First-principles data

When the reaction Al(CH3)3* → Al(CH3)2* + CH3* on Al-terminated γ-TiAl(110) precovered with 17.5 Al per nm² (simulation cell of 1.37 nm² in the surface plane) is calculated with harmonic transition-state theory on r2SCAN+rVV10//rev-vdW-DF2 (remark: the same calculation in rev-vdW-DF2 missed its lab check on clean surfaces' barriers; an adsorbed state may be short-lived; the slab's lower magnetic state isn't used), the log10 of the rate constant of the forward reaction in s⁻¹ at 200 °C is 11.7, the log10 of the rate constant of the forward reaction in s⁻¹ at 300 °C is 11.9, the log10 of the rate constant of the forward reaction in s⁻¹ at 400 °C is 12.0 and the log10 of the reverse reaction rate per site in s⁻¹ at unit coverages and 300 °C is 10.6.

We ran optB86b-vdW on monolayer PtSSe on monolayer PtS2, Se-Pt-S from the bottom, in AbC CbA stacking (stacking notation starts at the bottom, capitals mark anions, common in-plane lattice imposed on the layers) (remark: not checked against measurements; sensitive to the choice of valence shells) and found that its E − E(AbC AcB) is 112.62 meV per unit cell and its interlayer distance between facing atomic planes is 3.706 Å.

We ran PBEsol on HSE06 geometries on an oxygen–boron defect pair (O_{C}–B_{C}) in carbon (C) (Fd-3m, cubic) (charge 0, spin 1/2, about Cs symmetry, nucleus: C with 4 C at 1.48 to 1.54 Å, 1.48 Å from the atom with the most spin, mean of 2 alike) and found that its ¹³C Fermi contact term a is -20.6 MHz, its anisotropic ¹³C HFC A_aniso (A∥ = A_iso + 2A_aniso) is 1.25 MHz and its net unpaired spin inside the atomic Voronoi polyhedron is 0.005 electrons.

When [Ru(NH3)4(H2O)2]⁴⁺(aq) (octahedrally coordinated, triplet spin state) is calculated with ωB97M-V/SMD//B3LYP-D4 with no outer waters, the WBO_min(Ru–NH3) is 0.46, the maximum Wiberg bond index of the Ru-NH3 bonds is 0.53 and the Ru–OH₂ bond order (Wiberg) is 0.45.